Calculated properties

With MACE-MPA-0 (machine-learned potential), we obtain for CsTiI3 (P63/mmc) a ΔHf of -1.2 eV/atom.

With GGA-PBEsol, we obtain for K2HgCl4 (C2/m) (remark: doubtful) a unit cell dimension a of 13.98 Å.

With r²SCAN+D3(BJ), we obtain for trigonal Bi2Sb4SeTe8 (P3m1) a ΔHf of -0.2 eV/atom.

Calculations on rhombohedral C4Cl3CoO4Ge (R3) (under an applied pressure of 2 GPa) with r²SCAN+D3(BJ) yield an average volume per atom of 17 Å^3/atom.

With GGA-PBEsol, we obtain for FeCo2B (Pnma) (-1% biaxial strain in the (100) plane) a longest Co–neighbour distance in the first coordination sphere of 2.034 Å and an out-of-plane strain normal to (100) of 1.481 %.

Calculations on monoclinic Pb2SbTe2Se (Pm) with optB88-vdW yield a ΔHf of -0.2 eV/atom.

Calculations on IrGa4Al (I4/mcm) (-3.6% biaxial strain in the (001) plane) with r²SCAN yield an average volume per atom of 16 Å^3/atom.

Calculations on In4Ga3AlAs8 (P-4m2) (+3% uniaxial strain along [110], other dimensions held) with GGA-PBEsol yield an energy difference ΔE with respect to the unstrained lattice of 5.554 meV atom⁻¹ and an axial stress under uniaxial loading (tensile positive) of 2.543 GPa.